HSE06 predicts that ramsdellite-type titanium dioxide has a magnetic moment of 0.00 μB/atom.
r²SCAN gives Ti6Ga2N (P-3m1) a magnetic moment of 0.00 μB/atom.
PBEsol gives SrMg2Cd9 (I41/amd) a magnetic moment of 0.00 μB/atom.
r²SCAN gives tetragonal ScNiCu2 (I4/mmm, no. 139) a magnetic moment of 0.00 μB/atom.
r²SCAN predicts that orthorhombic LaAgSi2 (Cmcm, no. 63) has a magnetic moment of 0.00 μB/atom.
r²SCAN predicts that Mg3GaN (Pm-3m) has a magnetic moment of 0.00 μB/atom.
r²SCAN predicts that YZr4N5 (C2/m) has a magnetic moment of 0.00 μB/atom.
r²SCAN gives tetragonal Sr5Au2O8 (I4/mmm, no. 139) a magnetic moment of 0.00 μB/atom.
HSEsol predicts that Cu2CdSiSe3S (Cm) has a magnetic moment of 0.00 μB/atom.
r²SCAN predicts that orthorhombic Pd4CuSb (Cmmm, no. 65) has a magnetic moment of 0.00 μB/atom.
MS2 predicts that L12 scandium trialuminide has a magnetic moment of 0.00 μB/atom.
r²SCAN gives Rb2CdO2 (Pbcn) a magnetic moment of 0.00 μB/atom.
r²SCAN+rVV10 gives orthorhombic Mg2CdZnS4 (Pmn2_1, no. 31) a magnetic moment of 0.00 μB/atom.
r²SCAN+rVV10 gives NaCl-type scandium monosulfide a magnetic moment of 0.00 μB/atom.
r²SCAN predicts that tetragonal PbZrO4 (I4_1/a, no. 88) has a magnetic moment of 0.00 μB/atom.
r²SCAN predicts that Mo11NiSi24 (P1) has a magnetic moment of 0.00 μB/atom.
r²SCAN+rVV10 gives monoclinic MgScAlO4 (C2/m, no. 12) a magnetic moment of 0.00 μB/atom.
r²SCAN gives Ru2O5 (C2/c) a magnetic moment of 0.00 μB/atom.
r²SCAN+rVV10 predicts that tetragonal Th5GeSb4 (I4/m, no. 87) has a magnetic moment of 0.00 μB/atom.
r²SCAN gives perovskite SmRhO3 (remark: 4f moments left out) a magnetic moment of 0.00 μB/atom.
r²SCAN+rVV10 gives trigonal HgSbAs (P3m1, no. 156) a magnetic moment of 0.00 μB/atom.
r²SCAN gives rhombohedral Ca7MnZr8(BO3)16 (R-3, no. 148) (remark: the magnetic order is undecided) a magnetic moment of 0.06 μB/atom.
r²SCAN predicts that Ca2PbO4 (Pbam) has a magnetic moment of 0.00 μB/atom.
r²SCAN gives monoclinic Ba2DyV3O11 (P2_1/c, no. 14) (remark: 4f moments left out) a magnetic moment of 0.00 μB/atom.